Q: What does r2SCAN give for a (010) slab of Ca₂PtSi₃ [No. 69]?
A: The vacuum work function is 1.90 eV.